Computed values

Ge2I3Br (C2/m, no. 12)
functional: r²SCAN+rVV10
computed least direct gap with spin-orbit coupling: 2.03 eV

SrSb (P-62m, no. 189)
functional: r²SCAN+rVV10
interband ε2 (3 eV): 5.4
interband ε2 (5 eV): 9.1

V3FeIr6 (P21/m)
functional: r²SCAN
magnetic moment: 0.1 μB per atom

TiRhPtIn (I-4m2, no. 119)
functional: r²SCAN
states at the Fermi level: 0.23 per eV per atom

LaYCuGa (F-43m, no. 216)
functional: r²SCAN
reflectance (450 nm): 52 %
reflectance (550 nm): 50 %
reflectance (633 nm): 52 %
reflectance (650 nm): 54 %

SrRh6SiAs3 (P-6m2, no. 187)
functional: r²SCAN
mean Bader charge (Sr): 1.35 e
mean Bader charge (Rh): -0.30 e
mean Bader charge (Si): 0.87 e
mean Bader charge (As): -0.14 e

Mg3ZnGa (C2/m, no. 12)
functional: r²SCAN
volume: 20 Å³ per atom

RhZn2Ge2 (C2/m, no. 12)
functional: r²SCAN
mean Bader charge (Rh): -0.75 e
mean Bader charge (Zn): 0.39 e
mean Bader charge (Ge): -0.01 e

Ni2IrZn4 (I4/mmm, no. 139)
functional: r²SCAN
width of hyperbolic range: 0.00 eV
mean interband ε2 from 800 to 2500 nm: 24

La4SiAs2Se (P2/m, no. 10)
functional: r²SCAN+rVV10
shear modulus: 40.4 GPa
Young's modulus: 101 GPa
Poisson ratio: 0.25
density: 5.74 g/cm³
hydrostatic bulk modulus: 68.2 GPa
universal anisotropy index: 1.0

PdBe5 (F-43m)
functional: r²SCAN
wavelength (dip in reflectance): 410 nm
reflectance (dip in reflectance): 39 %

Rh (elemental rhodium) (P63/mmc, no. 194)
functional: r²SCAN
interband ε2 (3 eV): 15
interband ε2 (5 eV): 4.2